monolayer MoS$_{2}$ stacked on monolayer ZrNBr was studied in r²SCAN+rVV10, where its binding energy equals 15.4 meV/Å², its spacing equals 3.44 Å and its interface dipole equals 0.0816 eV.
Within r²SCAN+rVV10, monolayer LaOCl stacked on monolayer PtS$_{2}$ is found to have a binding energy of 12.0 meV/Å², a spacing of 3.32 Å and an interface dipole of -0.0901 eV.
monolayer PtSTe stacked on monolayer PtSSe was studied in r²SCAN+rVV10, where its binding energy equals 14.9 meV/Å², its spacing equals 3.67 Å and its interface dipole equals -0.153 eV.
Within r²SCAN+rVV10, monolayer PbI$_{2}$ stacked on monolayer In2Se3-tet is found to have a binding energy of 9.61 meV/Å², a spacing of 3.65 Å and an interface dipole of -0.0486 eV.
Within r²SCAN+rVV10, monolayer ScOBr stacked on monolayer ZrSeS is found to have a binding energy of 10.7 meV/Å², a spacing of 3.39 Å and an interface dipole of -0.0479 eV.
Within r²SCAN+rVV10, monolayer PtTe$_{2}$ stacked on monolayer WSTe is found to have a binding energy of 15.7 meV/Å², a spacing of 3.96 Å and an interface dipole of 0.146 eV.
monolayer WSe$_{2}$ stacked on monolayer PtS$_{2}$ was studied in r²SCAN+rVV10, where its binding energy equals 16.0 meV/Å², its spacing equals 3.48 Å and its interface dipole equals -0.0691 eV.
Within r²SCAN+rVV10, ZrS2 on Mo0.25W0.75Se2 is found to have a binding energy of 15.7 meV/Å², a spacing of 3.41 Å and an interface dipole of 0.118 eV.
monolayer WSe$_{2}$ stacked on monolayer SnS was studied in r²SCAN+rVV10, where its binding energy equals 18.9 meV/Å², its spacing equals 3.43 Å and its interface dipole equals 0.00103 eV.
Within r²SCAN+rVV10, monolayer GaTe stacked on monolayer WSeS is found to have a binding energy of 14.5 meV/Å², a spacing of 3.61 Å and an interface dipole of -0.0701 eV.
Within r²SCAN+rVV10, CaI2 on ZrNCl is found to have a binding energy of 9.46 meV/Å², a spacing of 3.62 Å and an interface dipole of 0.0166 eV.
Within r²SCAN+rVV10, Ca(OH)2 on SnS2 is found to have a binding energy of 11.6 meV/Å², a spacing of 2.33 Å and an interface dipole of -0.166 eV.
CaI2 on GeS was studied in r²SCAN+rVV10, where its binding energy equals 11.3 meV/Å², its spacing equals 3.56 Å and its interface dipole equals -0.138 eV.
Within r²SCAN+rVV10, monolayer WTeSe stacked on monolayer PtSTe is found to have a binding energy of 16.1 meV/Å², a spacing of 3.67 Å and an interface dipole of 0.0726 eV.
ZrSSe on MoSe2 was studied in r²SCAN+rVV10, where its binding energy equals 15.6 meV/Å², its spacing equals 3.47 Å and its interface dipole equals 0.0880 eV.
SnS on TiNBr was studied in r²SCAN+rVV10 (remark: unreliable, as it has next to no gap), where its binding energy equals 14.5 meV/Å², its spacing equals 3.41 Å and its interface dipole equals -0.734 eV.